| Compound | Case | Theory | Remark | Mean bond length in cation plane 1 from the P+ surface [angstrom] | Mean bond length in cation plane 2 from the P+ surface [angstrom] | Mean bond length in cation plane 3 from the P+ surface [angstrom] | Mean bond length in cation plane 4 from the P+ surface [angstrom] | Mean bond length in cation plane 5 from the P+ surface [angstrom] |
|---|---|---|---|---|---|---|---|---|
| a free-standing (111) film of 5 cation layers cut from rhombohedral (R3) HfO2 | indexed on a 5.1 × 5.1 × 5.1 Å cell, bare, faces named by its polarization as cut | r2SCAN+rVV10 | not checked against measurements; the film left that phase as it relaxed, and what it became depends on the search | 2.107 | 2.116 | 2.116 | 2.117 | 2.101 |